Calculated properties

With r2SCAN meta-GGA, we obtain for La2O7Sc2Sr in I4/mmm, #139 a total magnetic moment per atom of 0.00 μ_B/atom.

Calculations on the (101) surface of Cd11In(CN2)12 in C2/m with r2SCAN meta-GGA yield a valence band maximum below the vacuum level of 5.07 eV.

With r2SCAN meta-GGA, we obtain for Cu7Sb in P21/m, #11 an average energy of a set of vacancies of -0.25 eV.

With a learned potential (on structures that it relaxed and DFT didn't), we obtain for MgNZr2 in R-3m, #166 (ion: Mg, by: vacancy, directions: 1) a Mg vacancy migration barrier along the lowest-energy path (machine-learning potential) of 0.74 eV.

With r2SCAN+U, we obtain for the (010) surface of NiWO4 in P2/c a valence band maximum below the vacuum level of 6.96 eV.

Calculations on the (01-18) surface of Ta2NbC2 in R-3m with DFT (PBEsol) yield an E_vac − E_F of 3.74 eV.

With r2SCAN meta-GGA, we obtain for Ag3Au7 in C2/m, #12 a rigidity modulus of 25 GPa and an E-modulus of 71 GPa.

With r2SCANh, we obtain for Ag8AlGa7O16 in P1, #1 a total magnetic moment per atom of 0.00 μ_B/atom.

With the study of adsorption in HSE06 (starting from r2SCAN's structures), we obtain for the Ir2YZr3(010) surface in Pmc21, #26 an E_ads of CO (HSE06) of -2.514 eV.

With r2SCAN meta-GGA, we obtain for interstitial Li in TaPd5Au2 in I4/mmm a Li binding energy (one added atom) of -1.27 eV, a voltage for inserting one lithium atom of -1.27 V, a relaxation volume of one Li interstitial of 15.2 Å3 and a change in the cell's net magnetic moment due to a single lithium interstitial of 0.00 μ_B.

Calculations on the (11-23) surface of NiAs-type TiSb in P63/mmc with DFT (PBEsol) yield a surface energy per unit area of 1.32 J/m2.

With r2SCAN+U, we obtain for BaNi2(AsO4)2 in R-3 a rigidity modulus of 45 GPa and an E-modulus of 112 GPa.

With r2SCAN meta-GGA, we obtain for the (101) surface of Pd6Se in Pnma an E_vac − E_F of 4.89 eV.

With r2SCAN meta-GGA, we obtain for Ta in dilute solid solution in C40 titanium disilicide a solution energy of Ta relative to its pure element of -1.62 eV, a Ta solution enthalpy at saturation of -0.18 eV and a V(cell with one Ta solute) − V(pristine cell) of 1.2 Å3.

Calculations on the SeZr5(201) surface in C2/m, #12 with r2SCAN meta-GGA yield an E_vac − E_F of 3.53 eV.

With HSE06 hybrid DFT, we obtain for CdNaS3Sb in C2/c, #15 a calculated energy gap of 2.18 eV.

With r2SCAN meta-GGA, we obtain for Au8In3Sn in Cm, #8 a total magnetic moment per atom of 0.00 μ_B/atom.

With r2SCAN meta-GGA, we obtain for the C3N2Ti8(0001) surface in R-3m, #166 a surface energy per unit area of 2.47 J/m2.

With r2SCAN meta-GGA, we obtain for the B2 RuZr(110) surface in Pm-3m, #221 a surface energy per unit area of 2.27 J/m2.

Calculations on ordered Mg0.2Cd0.8Te in I-4m2, #119 with HSE06 hybrid DFT yield a calculated energy gap of 1.86 eV.

With r2SCAN+rVV10, we obtain for the GaLa2N3(11-1) surface in C2/c, #15 a surface energy per unit area of 1.43 J/m2.

Calculations on YMn2O5 in Pbam (ion: Cu, by: interstitial, directions: 1) with a learned potential (on structures that it relaxed and DFT didn't) yield a MLIP migration barrier of interstitial Cu along the lowest-energy path of 1.449 eV.

Calculations on LiHoW2O8 in C2/c with HSE06 hybrid DFT (remark: 4f levels left out) yield a calculated E_g^dir of 5.04 eV and a calculated E_g (with SOC) of 4.95 eV.

Calculations on CaO32Pt7S8 in P-1, #2 with HSE06 hybrid DFT yield a total magnetic moment per atom of 0.00 μ_B/atom.